formula  case  theory  remark  log10 k_HPL at 100 °C (k in cm³/molecule/s)  log10 k_HPL at 200 °C (k in cm³/molecule/s)  log10 k_HPL at 300 °C (k in cm³/molecule/s)  log10 k_HPL at 400 °C (k in cm³/molecule/s)
Ni(tmeda)Cl2 + F → Ni(CH3N(CH3)CH2CHN(CH3)CH3)Cl2 + HF in the gas phase  tmeda: tetramethylethylenediamine  transition-state theory with Eckart tunneling on ωB97M-V//ωB97X-D3(BJ)  not checked against measurements; in ωB97M-V at 300 °C it's limited by collisions, so only an upper bound; spin-contaminated; part of the path wasn't followed, so the barrier may be higher; overstated, as the saddle lies below the reactants  -9.3  -9.2  -9.2  -9.2
gas-phase protolysis SiH(CH3)3 + CH3C(O)OH → Si(CH3)3(OC(CH3)(O)) + H2  -  transition-state theory with Eckart tunneling on r2SCAN-D4//ωB97X-D3(BJ)  the same calculation in ωB97M-V missed its lab check on rates  -27.2  -24.6  -22.8  -21.6
oxidative addition RhH(PF3)3(g) + Si2H6(g) → RhH(SiH3)2(PF3)3(g)  -  transition-state theory with Eckart tunneling on ωB97M-V//ωB97X-D3(BJ)  this method missed its lab check on rates; overstated, as the saddle lies below the reactants; may be far slower at low pressure  -15.2  -15.2  -15.2  -15.1
reaction of In(CH3)(NH2)2 with NH3 to form In(NH2)3 and CH4 in the gas phase  -  transition-state theory with Eckart tunneling on PBE0-D3(BJ)//ωB97X-D3(BJ)  the same calculation in ωB97M-V missed its lab check on rates  -26.1  -23.6  -21.9  -20.6